Computed values

When SrCuBi in P4/nmm is calculated with DFT-HSE06, the calculated electronic band gap is 0.0 eV.
When BrC₆Cl₂N₃O₆ in C2 (1.5 GPa) is calculated with r²SCAN+D3(BJ) (remark: doubtful), the orientationally averaged effective hole mass (harmonic average) is 1.906 m_0.
We ran DFT-PBEsol on VWMoMn in P42/mmc (+1% uniaxial strain along [001]) and found that its volume is 14 Å³ per atom.
We ran DFT-HSE06 on CuCd2ScTe4 in Ama2 and found that its calculated electronic band gap is 1.8 eV.
When Mo₃Se₈Ta in P6̄m2 is calculated with LDA+SOC, the calculated electronic band gap is 0.0 eV.
When Cs2LiInCl6 in Fm-3m (on the lattice of Cs2LiFeCl6) is calculated with DFT-r2SCAN, the mean nearest-neighbor separation is 2.733 Å and the mean distance d_avg of the 6 nearest atoms from the In site is 2.518 Å.
When Ba₅Mg in C2/m is calculated with DFT-r2SCAN, the volume is 58 Å³ per atom.
When ordered Hf₀.₂₅Zr₀.₇₅Se₃ in Cm (uniaxially strained by +3% along [010], zero transverse strain) is calculated with HSE06+D3, the calculated electronic band gap is 1.4 eV.
We ran DFT-r2SCAN on PdNiInSn in P4mm (-2.4% uniaxial strain along [001]) and found that its calculated electronic band gap is 0.0 eV.
We ran WC on rhombohedral bismuth (remark: doubtful: the k-mesh, or the interpolation on it, may be too coarse) and found that its DOS within ~0.2 eV of E_F is 0.119 states/eV per atom.
We ran vdW-DF on Ag₂GeMgSe₄ in Ama2 (remark: doubtful: it includes the strain energy of another functional's geometry) and found that its energy per atom referenced to the I4̄2m atomic arrangement is 69.64 meV per atom.
When Ni₂Pt₂Rh in C2/m is calculated with DFT (LDA) (remark: doubtful: the smearing may have much effect on the result), the magnetization M is 0.2 μ_B/atom.